Simulation summary

Q: What does rev-vdW-DF2 on r2SCAN+rVV10 geometries give for one Ar atom in porous organosilicate glass (SiCOH) with a CH3:Si ratio of 2:3 (Si$_{27}$C$_{18}$O$_{45}$H$_{54}$ model) (remark: not checked against measurements; the glass is a bond-switching model)?
A: The median over 5 cells of the minimum solution energy (relative to the free gas, negative if bound) is -0.19 eV.

Task: estimate the rev-vdW-DF2 result for the reaction CH3C(O)CHC(CH2)O* + O* → CH2C(O)CHC(CH2)O* + OH* on Co(0001) (remark: this method missed its lab check; the barrier may be too low, as DFT didn't follow the whole path).
Answer: activation barrier with respect to the separately adsorbed reactants 1.02 eV

Task: estimate the ωB97X-D3(BJ) result for gaseous NbBr5⁺ (doublet, rearranged, cation of: niobium pentabromide).
Answer: charge on the Nb atom from Hirshfeld population analysis (HPA) 0.64 e, least positive bromine partial atomic charge (Hirshfeld) 0.03 e, highest Hirshfeld charge on any Br atom 0.10 e, Hirshfeld spin population on the Nb atom 0.01, min. Hirshfeld spin on one Br atom 0.00 and highest Hirshfeld-partitioned spin population at a single Br center 0.49

Task: estimate the r2SCAN+rVV10 result for the etch step (*O)2Si(CH3)2 + HF(g) + HF(g) → (*O)2SiF(CH3) + CH4(g) + HF(g) (HF replacing CH3, with a second HF as the proton's relay) on amorphous SiO$_2$ slab with 4.1 Si-bound CH$_3$ groups per nm² of surface (cleavage of the 1.85 Å bond of the Si initially coordinated by O at 1.64 and 1.65 Å and C at 1.84 and 1.85 Å, cell area 1.45 nm²) (remark: one patch of a glass that a learned potential made; one site of one small amorphous model).
Answer: ΔE$_{ZPE}$, adsorbed reactant to TS -0.10 eV, transition-state ZPVE relative to that of the separated reactants 0.06 eV and ZPE contribution to E$_{coads}$ of both molecules before reaction 0.16 eV

Task: estimate the r2SCAN+rVV10 result for a freestanding (100)-oriented monoclinic HfO$_2$ (P21/c) thin film with a thickness of 6 cation layers (after adsorption of 2 H$_2$O per 27 Å² on each of the two surfaces) (remark: not checked against measurements).
Answer: average bond distance in metal layer 1 counting inward from the surface (mean of top and bottom) 2.131 Å, average bond distance in metal layer 2 counting inward from the surface (mean of top and bottom) 2.125 Å and average bond distance in metal layer 3 counting inward from the surface (mean of top and bottom) 2.125 Å

Task: estimate the ωB97M-V//r2SCAN+rVV10 result for the reaction SiH2(g) + H* → SiH3* (insertion in a surface bond) at a surface Ga atom on H-precovered GaN(0001) (θ_H = 0.75 ML, cell area 1.05 nm²) (remark: not checked against measurements).
Answer: transition-state energy relative to the adsorbed state 0.46 eV and activation energy of the reverse reaction 1.56 eV

Q: What does RPBE//rev-vdW-DF2 give for the C$_2$H$_5$* fragmentation step giving CH$_3$* + CH$_2$* on a θ-CuAl$_2$(001) slab terminated by Al?
A: The activation energy from the adsorbed reactant is 1.87 eV.

Task: estimate the PBEsol (partly with r2SCAN force constants) + T-matrix and Boltzmann transport result for Na$_{\mathrm{i}}$ in 4H-SiC (4H host, orientation-averaged, defect in the +1 charge state, scattering by free electrons and holes omitted) (remark: the same calculation in r2SCAN missed its lab check on dopants that give free carriers; the defect's scattering is probably a little low; from a small supercell, whose images affect the defect strongly).
Answer: lattice thermal conductivity κ$_L$ (300 K, 1e17 defects/cm³) 425 W m-1 K-1, phononic thermal conductivity at 300 K with 1 × 10¹⁸ defects per cubic centimeter 422 W m-1 K-1, k$_L$ (300 K, defect conc. 1e19 cm⁻³) 395 W m-1 K-1, κ$_{latt}$(300 K) at a defect concentration of 1×10²⁰ cm⁻³ 283 W m-1 K-1 and phonon heat conductivity for 1 × 10²¹ defects per cubic centimeter at 300 K 135 W m-1 K-1

Task: estimate the DFT-r2SCAN result for Sb$_{\mathrm{Al}}$ in α-Al$_2$O$_3$ (space group R-3c, No. 167) (total magnetic moment 1 μB for q = -3 and 0 μB for q = -4, metastable configuration at q = -4) (remark: one charge is never the lowest (negative U); an unsure charge correction; one charge would lose its carrier to a band).
Answer: ΔQ in the one-dimensional configuration coordinate diagram (-3/-4) 2.76 amu^½ Å and largest shift in atomic position between the relaxed -3 and -4 charge states 0.22 Å

Q: What does transition-state theory on optB88-vdW//r2SCAN+rVV10 give for bis(ethylcyclopentadienyl)ruthenium adsorbed on a full inhibitor layer of diethyl sulfide (bound by Et2S → C4H9S* + ½ H2; 2.7 per nm²) on bare (111) face of copper (1.48 nm² supercell, gas pressure 10 Pa) (remark: not checked against measurements; with estimated vibrations)?
A: The common logarithm of the fraction of sites occupied by the intact molecule at equilibrium at 250 °C, disregarding reactions is -6.9.

Q: What does DFT-PBEsol give for LiSnS$_2$ (space group R-3m, No. 166) (geometry optimized at the r²SCAN level) (remark: the lattice has imaginary phonons at 295 K in one or more functionals)?
A: The average Fermi velocity is 5.32 ×10⁵ m/s.

Q: What does CCSD(T) with measured sublimation enthalpies give for the reaction MoO2(acac)2(g) + 4/3 O3(g) → Mo(s) + 10 CO(g) + 7 H2(g) (acac: acetylacetonate)?
A: The reaction enthalpy at 298 K is -1.18 eV.

Q: What does scalar-relativistic CCSD(T) give for a single gas-phase pair of neutral Zn and Se atoms (lowest-lying state found, measured from the free-atom dissociation limit) (remark: not checked against measurements)?
A: The pair interaction energy at an interatomic distance of 0.35 Å is 4508.7 eV, the pair interaction energy at an interatomic distance of 0.4 Å is 3098.4 eV, the pair interaction energy at an interatomic distance of 0.45 Å is 2223.2 eV, the pair interaction energy at an interatomic distance of 0.5 Å is 1625.8 eV, the pair interaction energy at an interatomic distance of 0.6 Å is 902.8 eV and the pair interaction energy at an interatomic distance of 0.7 Å is 531.3 eV.

Q: What does ωB97X-D3(BJ) give for gaseous AlH(PH3)⁺ (doublet, cation of: hydrido(phosphine)aluminium)?
A: The aluminum–hydrogen distance (centre to ligand) is 1.577 Å, the internuclear separation R(Al–P) is 2.492 Å and the H–Al–P valence angle is 105 deg.

Q: What does transition-state theory on RPBE//r2SCAN+rVV10 give for the etch step (*Ge)2(*SiH)GeH + HF(g) → (*Ge)2(*SiH)GeF + H2(g) (HF replacing H) on Si$_{0.5}$Ge$_{0.5}$(100)-(2×1), with one H on each dimer atom (1.22 nm² surface cell) (remark: r2SCAN+rVV10 missed its lab check on barriers; a lower path may exist; one random arrangement of the alloy)?
A: The log10 of the reaction rate per free site (s⁻¹) from the gas at 1 Torr and 25 °C is -19.9, the log10 of the reaction rate per free site (s⁻¹) from the gas at 1 Torr and 250 °C is -9.8 and the log10 of the reaction rate per free site (s⁻¹) from the gas at 1 Torr and 600 °C is -4.3.

Q: What does RPBE//r2SCAN+rVV10 give for the reaction HBr(g) → Br(surface) + 1/2 H2(g) on Ir(111) + 5.2 Br/nm² (adsorbed on the bare surface) (0.76 nm² surface cell) (remark: r2SCAN+rVV10 missed its lab check)?
A: The average reaction energy from zero to this coverage is -0.65 eV.

Task: estimate the r2SCAN+rVV10 result for MoCl5 adsorbed on a full inhibitor layer of acetylacetone (enol) (bound by Hacac + OH* → C5H7O2* + H2O; 2.0 per nm²), less one molecule per cell, on amorphous TiO$_2$ with 4.1 OH/nm² (1.46 nm² supercell) (remark: not checked against measurements; one patch of a glass that a learned potential made).
Answer: molecular adsorption energy (negative if bound) -1.20 eV

Task: estimate the ωB97M-V//PBE0-D3(BJ) result for the gas-phase reaction Si2H6 → SiH3SiH + H2 (remark: this method missed its lab check on main-group barriers; the saddle lies below the separated products).
Answer: enthalpy barrier at 298 K for one step 208.9 kJ/mol

Q: What does DFT-r2SCAN give for an O atom (neighbours Ga at 1.91 Å (which has 4 O), Zn at 1.94 Å (3 O), Zn at 2.02 Å (3 O), Zn at 2.21 Å (6 O); 3.03 Å from the defect) at an O vacancy (charge 0; the missing O was bonded to 1 In, 1 Ga and 2 Zn; nearest metals Ga at 1.5 Å, In at 1.9 Å, Zn at 2.2 Å, Zn at 2.5 Å and In at 3.5 Å) in InGaZnO$_4$ (amorphous, quench rate = 270 K/ps) (remark: not checked against measurements; a learned potential made the glass; with the core hole its sign may differ)?
A: The initial-state oxygen 1s core-electron binding energy minus its mean value in the film without defects is 0.53 eV and the ΔE$_B$(O 1s, initial state) with respect to the same site in the defect-free cell is 0.29 eV.

Task: estimate the PBEsol on r2SCAN geometries result for interstitial Sn in amorphous Ta$_{75}$Si$_{25}$ (inserted into the largest voids, then relaxed, average over sites) (remark: the same calculation in r2SCAN missed its lab check; a learned potential made the glass; single hops understate the barrier to diffusion).
Answer: lowest barrier for a single hop 1.42 eV and E$_{sol}$ at the saddle point of the easiest hop, referenced to bulk Sn 3.33 eV

Q: What does DFT-r2SCAN give for an O atom (of a hydroxyl; neighbours Zn at 2.01 Å (which has 4 O), In at 2.22 Å (6 O), In at 2.37 Å (7 O); H at 0.967 Å; 0.97 Å from the defect) at interstitial H (charge +1; as a hydroxyl; nearest metals Zn at 2.3 Å, In at 2.6 Å, In at 2.7 Å, In at 2.9 Å and In at 2.9 Å) in amorphous InGaZnO_x (In/Ga/Zn molar ratio 2/1/1) (remark: such values missed their lab check; a learned potential made the glass)?
A: The nuclear quadrupole coupling constant C_Q of ¹⁷O is -6.95 MHz and the η (EFG) is 0.39.

Task: estimate the r2SCAN+rVV10 result for a lone Ir adatom on stepped Ru(0001) at the B step (triangular microfacet) (remark: this method missed its lab check on metal adatoms; the slab's magnetism may be an artefact).
Answer: adatom binding energy at the foot of the step, relative to the free atom (negative if bound) -6.877 eV

Task: estimate the DFT-r2SCAN result for F_O in an amorphous-HfO$_2$ stack between TiN(001) electrodes carrying 5.2×10¹⁴ additional O per cm² (in amorphous HfO$_2$, 5.2 Å from the outermost electrode layer at interface 1, site with 3 Hf nearest neighbours, areal density 8.6×10¹³ cm⁻²) (remark: one site in one model; not checked against measurements).
Answer: E$_f$(E$_F$,electrode) relative to molecular F$_2$ and molecular O$_2$ -1.03 eV

Q: What does r2SCAN+rVV10 give for monoclinic (P21/c) Hf0.75Zr0.25O2 with uncompensated vacancies on 4.69% of the O sites (stress-free, one quasi-random Hf24Zr8O61 cell) (remark: not checked against measurements)?
A: The pseudocubic short-axis length is 5.090 Å, the middle pseudocubic lattice parameter is 5.200 Å and the largest pseudocubic lattice parameter is 5.234 Å.